First-principles data

[r2SCAN+rVV10] Ru(0001)-(2×2) with 0.25 ML of O in hcp sites, surface Ru atom (bonded to O and 9 Ru, and to N of the adsorbate; 0.9 Å below the adsorbate-free surface's top heavy atom; one of 2 alike) beside the adsorbed product of the step Ti(NMe2)4 → Ti(NMe2)3* + NMe2*, 0.99 nm⁻² coverage (remark: the product may have lower forms): Ru–O bond length = 2.09 Å, minimum bond distance r_min(Ru–Ru) = 2.52 Å, d_max(Ru–Ru) = 2.98 Å, r(Ru_surf–N_ads) = 2.21 Å